Computed values

At the r2SCAN+SOC level, IrPtGe2 (P21/m) shows a density of electronic states g(E) within roughly 0.2 eV on either side of the Fermi level of 0.154 states/eV per atom.

At the rev-vdW-DF2 level, the (010) surface of AuPtCa2 (Amm2, orthorhombic) (film 7.8 angstroms in thickness) shows a density of electronic states g(E) within roughly 0.2 eV on either side of the Fermi level of 0.421 states/eV per atom.

At the DFT (PBEsol) level, the (10-10) surface of CuRh4Sc3 (R-3m, rhombohedral) (film 5.1 angstroms in thickness) shows a density of electronic states g(E) within roughly 0.2 eV on either side of the Fermi level of 0.518 states/eV per atom.

At the rev-vdW-DF2 level, the (010) surface of SnRh6Mg5 (Cmmm, orthorhombic) (film 19.7 angstroms in thickness) (remark: doubtful) shows a density of electronic states g(E) within roughly 0.2 eV on either side of the Fermi level of 0.499 states/eV per atom.

According to MS1, the (100) surface of FeLaCN (P4/nmm, tetragonal) (film 3.6 angstroms in thickness) (remark: doubtful) has a density of electronic states g(E) within roughly 0.2 eV on either side of the Fermi level of 0.322 states/eV per atom.

At the HSE06 hybrid DFT level, the (10-10) surface of AlIn2La6 (P-62m, hexagonal) (film 14.6 angstroms in thickness) shows a density of electronic states g(E) within roughly 0.2 eV on either side of the Fermi level of 1.082 states/eV per atom.

According to r2SCAN meta-GGA, the (111) surface of Rh3Sc (Pm-3m, cubic) (film 4.5 angstroms in thickness) has a density of electronic states g(E) within roughly 0.2 eV on either side of the Fermi level of 1.568 states/eV per atom.

According to HSE06 hybrid DFT, the (100) surface of InPd2Pu2 (P4/mbm, tetragonal) (film 3.7 angstroms in thickness) (remark: not the ground state) has a density of electronic states g(E) within roughly 0.2 eV on either side of the Fermi level of 0.469 states/eV per atom, a spin polarization near EF of 12.96 % and a largest on-site spin moment of 5.018 μB.